Simulation summary

| Compound | Space group | Functional | Result |
|---|---|---|---|
| Sn2Pd9V | P4/mmm | r²SCAN | Sn 5p PDOS per atom integrated over occupied states 2.4; Sn 5p-band center vs. E_F (occupied states) -4.46 eV |
| C14H16CoN6O4S2 | P-1 | r2SCAN+rVV10 | N 2p PDOS per atom integrated over occupied states 3.7; normalized first moment of the occupied N 2p projected density of states about the VBM -5.23 eV; H 1s PDOS per atom integrated over occupied states 0.5; normalized first moment of the occupied H 1s projected density of states about the VBM -7.45 eV; S 3p PDOS per atom integrated over occupied states 4.3; normalized first moment of the occupied S 3p projected density of states about the VBM -2.68 eV |
| ScFeCo2C | P4/mmm | r²SCAN | Sc 3d PDOS per atom integrated over occupied states 1.9; Sc 3d-band center vs. E_F (occupied states) -2.25 eV; Fe 3d PDOS per atom integrated over occupied states 6.8; Fe 3d-band center vs. E_F (occupied states) -2.14 eV; Co 3d PDOS per atom integrated over occupied states 7.8; Co 3d-band center vs. E_F (occupied states) -2.08 eV |
| In6I5Cl | C2/m | r2SCAN+rVV10 | In 5s PDOS per atom integrated over occupied states 1.9; normalized first moment of the occupied In 5s projected density of states about the VBM -3.57 eV; In 5p PDOS per atom integrated over occupied states 1.0; I 5p PDOS per atom integrated over occupied states 5.2; normalized first moment of the occupied I 5p projected density of states about the VBM -2.87 eV; Cl 3p PDOS per atom integrated over occupied states 5.4 |
| Tl3LaB4O12 | R32 | r²SCAN | Tl 6s PDOS per atom integrated over occupied states 0.7; normalized first moment of the occupied Tl 6s projected density of states about the VBM -6.06 eV; Tl 6p PDOS per atom integrated over occupied states 0.7; normalized first moment of the occupied Tl 6p projected density of states about the VBM -3.94 eV; La 5d PDOS per atom integrated over occupied states 1.0; normalized first moment of the occupied La 5d projected density of states about the VBM -3.22 eV |
| Bi2In2PtSe2 | C2/m | r2SCAN+rVV10 | Pt 5d PDOS per atom integrated over occupied states 9.0; Pt 5d-band center vs. E_F (occupied states) -3.61 eV; In 5s PDOS per atom integrated over occupied states 1.2; In 5s-band center vs. E_F (occupied states) -5.35 eV; In 5p PDOS per atom integrated over occupied states 1.7; Bi 6s PDOS per atom integrated over occupied states 1.9 |
| C15H17N3O2 | P2_1 | r2SCAN+rVV10 | N 2p PDOS per atom integrated over occupied states 3.2; normalized first moment of the occupied N 2p projected density of states about the VBM -5.71 eV |
| ordered Ba0.8Ca0.2TiO3 | P4/mmm | r²SCAN | Ba 5p PDOS per atom integrated over occupied states 5.9; normalized first moment of the occupied Ba 5p projected density of states about the VBM -10.07 eV; Ti 3d PDOS per atom integrated over occupied states 2.0; normalized first moment of the occupied Ti 3d projected density of states about the VBM -3.12 eV; O 2p PDOS per atom integrated over occupied states 5.1; normalized first moment of the occupied O 2p projected density of states about the VBM -2.11 eV |
| Ga2Cu2Hf | P4/nmm | r²SCAN | Ga 4p PDOS per atom integrated over occupied states 2.6; Ga 4p-band center vs. E_F (occupied states) -3.43 eV |
| CrY2Tl3Se6 | C2/m | r2SCAN+rVV10 | Se 4p PDOS per atom integrated over occupied states 4.7; normalized first moment of the occupied Se 4p projected density of states about the VBM -2.88 eV |
| Ba7Nb3O15 | P1 | r²SCAN | Ba 5p PDOS per atom integrated over occupied states 5.9; normalized first moment of the occupied Ba 5p projected density of states about the VBM -10.73 eV; Nb 4d PDOS per atom integrated over occupied states 2.6; normalized first moment of the occupied Nb 4d projected density of states about the VBM -3.12 eV; O 2p PDOS per atom integrated over occupied states 5.1; normalized first moment of the occupied O 2p projected density of states about the VBM -1.75 eV |
| Ni3Ca2Ge2 | C2/m | r²SCAN | Ni 3d PDOS per atom integrated over occupied states 9.0; Ni 3d-band center vs. E_F (occupied states) -1.77 eV; Ge 4s PDOS per atom integrated over occupied states 1.6; Ge 4s-band center vs. E_F (occupied states) -9.08 eV; Ge 4p PDOS per atom integrated over occupied states 3.5; Ge 4p-band center vs. E_F (occupied states) -3.23 eV |
| Fe2K3Se4 | Pnma | r2SCAN+rVV10 | K 3p PDOS per atom integrated over occupied states 6.0; normalized first moment of the occupied K 3p projected density of states about the VBM -13.74 eV; Fe 3d PDOS per atom integrated over occupied states 6.3; normalized first moment of the occupied Fe 3d projected density of states about the VBM -3.33 eV; Se 4p PDOS per atom integrated over occupied states 5.1; normalized first moment of the occupied Se 4p projected density of states about the VBM -2.11 eV |
| MnH10C8O12 | P-1 | r2SCAN+U+rVV10 | Mn 3d PDOS per atom integrated over occupied states 5.2; normalized first moment of the occupied Mn 3d projected density of states about the VBM -1.98 eV; H 1s PDOS per atom integrated over occupied states 0.4; normalized first moment of the occupied H 1s projected density of states about the VBM -8.46 eV; C 2p PDOS per atom integrated over occupied states 2.2; normalized first moment of the occupied C 2p projected density of states about the VBM -6.43 eV |
| SnCuPd4 | C2/m | r²SCAN | Pd 4d PDOS per atom integrated over occupied states 9.4; Pd 4d-band center vs. E_F (occupied states) -2.76 eV; Cu 3d PDOS per atom integrated over occupied states 9.8; Cu 3d-band center vs. E_F (occupied states) -2.41 eV; Sn 5s PDOS per atom integrated over occupied states 1.3; Sn 5s-band center vs. E_F (occupied states) -8.26 eV |
| Ga3Au4Ag2 | Cmce | r²SCAN | Ag 4d PDOS per atom integrated over occupied states 9.9; Ag 4d-band center vs. E_F (occupied states) -4.49 eV; Au 5d PDOS per atom integrated over occupied states 9.6; Au 5d-band center vs. E_F (occupied states) -5.14 eV; Ga 4s PDOS per atom integrated over occupied states 1.3; Ga 4s-band center vs. E_F (occupied states) -6.71 eV |
| AlZnCu2Sr2 | Ibam | r²SCAN | Cu 3d PDOS per atom integrated over occupied states 9.8; Cu 3d-band center vs. E_F (occupied states) -3.11 eV; Zn 3d PDOS per atom integrated over occupied states 10; Zn 3d-band center vs. E_F (occupied states) -7.31 eV; Al 3p PDOS per atom integrated over occupied states 2.9; Al 3p-band center vs. E_F (occupied states) -2.68 eV |
| Zr4InBi2 | I-42d | r²SCAN | Zr 4d PDOS per atom integrated over occupied states 3.1; Zr 4d-band center vs. E_F (occupied states) -1.70 eV; In 5s PDOS per atom integrated over occupied states 1.2; In 5s-band center vs. E_F (occupied states) -5.99 eV; In 5p PDOS per atom integrated over occupied states 2.5; In 5p-band center vs. E_F (occupied states) -1.98 eV |
| UTlSeS2 | Pmmn | r2SCAN+rVV10 | Tl 6s PDOS per atom integrated over occupied states 1.9; normalized first moment of the occupied Tl 6s projected density of states about the VBM -4.09 eV; Tl 6p PDOS per atom integrated over occupied states 1.0; U 6d PDOS per atom integrated over occupied states 2.6; U 5f PDOS per atom integrated over occupied states 2.8; normalized first moment of the occupied U 5f projected density of states about the VBM -1.21 eV |
| Ta2InSe4 | Imm2 | r2SCAN+rVV10 | In 5s PDOS per atom integrated over occupied states 1.7; In 5s-band center vs. E_F (occupied states) -3.73 eV; In 5p PDOS per atom integrated over occupied states 1.1; Ta 5d PDOS per atom integrated over occupied states 4.0; Ta 5d-band center vs. E_F (occupied states) -2.79 eV; Se 4p PDOS per atom integrated over occupied states 4.4 |
| Cu4NiY5 | P4/mmm | r²SCAN | Y 4d PDOS per atom integrated over occupied states 2.3; Y 4d-band center vs. E_F (occupied states) -2.00 eV; Ni 3d PDOS per atom integrated over occupied states 8.9; Ni 3d-band center vs. E_F (occupied states) -1.74 eV; Cu 3d PDOS per atom integrated over occupied states 9.7; Cu 3d-band center vs. E_F (occupied states) -3.17 eV |
| C14H8N6S2 | P-1 | r2SCAN+rVV10 | S 3p PDOS per atom integrated over occupied states 3.2; normalized first moment of the occupied S 3p projected density of states about the VBM -3.91 eV |
| CrFeLaCaO6 | Pc | r2SCAN+U | Cr 3d PDOS per atom integrated over occupied states 3.9; normalized first moment of the occupied Cr 3d projected density of states about the VBM -3.03 eV; O 2p PDOS per atom integrated over occupied states 5.0; normalized first moment of the occupied O 2p projected density of states about the VBM -2.67 eV |
| WTa2SeS5 | Cm | r2SCAN+rVV10 | Ta 5d PDOS per atom integrated over occupied states 3.9; W 5d PDOS per atom integrated over occupied states 4.8; W 5d-band center vs. E_F (occupied states) -3.15 eV; Se 4p PDOS per atom integrated over occupied states 4.3; Se 4p-band center vs. E_F (occupied states) -2.84 eV; S 3p PDOS per atom integrated over occupied states 4.4 |